{"formula": "As2Br6Cl3K3", "sg": "P-3m1, no. 164", "xc": "r²SCAN+rVV10", "conduction-band effective mass parallel to the ab plane [mₑ]": 0.32, "electron effective mass along the c axis [mₑ]": 0.47}
{"formula": "LaNi3P2", "sg": "C2/m, no. 12", "xc": "r2SCAN", "Ni–P nearest-neighbor distance [Å]": 2.19, "La–P nearest-neighbor distance [Å]": 3.03}
{"formula": "Ca2HoO6Ta", "sg": "P2_1/c, no. 14", "xc": "r²SCAN shifted to the HSE06 gap", "remark": "4f levels left out", "absorption threshold for vertical transitions at α = 1 μm⁻¹ [eV]": 5.86, "calculated absorption onset relative to the band gap [eV]": 0.16, "absorption threshold for vertical transitions at α = 10 μm⁻¹ [eV]": 6.02, "direct absorption coefficient at 589 nm [per μm]": 0.00, "ideal PCE at 0.5 μm absorber thickness (direct transitions only) [%]": 0.0}
{"formula": "Ga2Rh4ScZn", "sg": "P4/mmm, no. 123", "xc": "r2SCAN", "electronic density of states at the Fermi level N(E_F) [per eV per atom]": 0.19}
{"formula": "Cr2MnO6Ti", "sg": "R3, no. 146", "xc": "r²SCAN+U", "average partial charge on manganese by Bader partitioning [e]": 1.56, "average partial charge on chromium by Bader partitioning [e]": 1.87, "average partial charge on titanium by Bader partitioning [e]": 2.35, "average partial charge on oxygen by Bader partitioning [e]": -1.28}
{"formula": "C5H6F6O2", "sg": "P1", "xc": "r²SCAN+rVV10", "C 2p orbital occupancy per atom": 2.2, "band center ε_2p − E_VBM of occupied C states [eV]": -5.78, "H 1s orbital occupancy per atom": 0.6, "band center ε_1s − E_VBM of occupied H states [eV]": -5.25, "O 2p orbital occupancy per atom": 4.8, "band center ε_2p − E_VBM of occupied O states [eV]": -3.13}
{"formula": "Hf3SnC", "sg": "Cmcm", "xc": "r2SCAN", "intraband plasma frequency [eV]": 3.89, "root-mean-square Fermi velocity [×10⁵ m/s]": 5.07, "ρ_0λ product [×10⁻¹⁶ Ω m²]": 17.1, "smallest intraband plasma frequency [eV]": 2.64, "plasma frequency along the direction where it is highest [eV]": 5.14, "ρλ product along the best axis [×10⁻¹⁶ Ω m²]": 10.1}
{"formula": "Cm6TeO12", "sg": "R-3, no. 148", "xc": "r2SCAN", "Te-site V_zz [×10²¹ V/m²]": 2.89, "Te-site field-gradient asymmetry parameter": 0.02}
{"formula": "Sr3Mg4Ga4", "sg": "Immm", "xc": "r2SCAN", "average partial charge on strontium by Bader partitioning [e]": 1.30, "average partial charge on magnesium by Bader partitioning [e]": 1.28, "average partial charge on gallium by Bader partitioning [e]": -2.25}
{"formula": "FeO8P2Zn", "sg": "P2_1/m, no. 11", "xc": "r²SCAN+U", "elastic modulus c46 [GPa]": 12.0}
{"formula": "Ni12TiZn3", "sg": "P4/mmm, no. 123", "xc": "r2SCAN", "mean atomic volume [Å³/atom]": 11}
{"formula": "Mg3AuZn2", "sg": "Cmmm", "xc": "r2SCAN", "density of states at the Fermi energy including spin-orbit interaction [per eV per atom]": 0.29}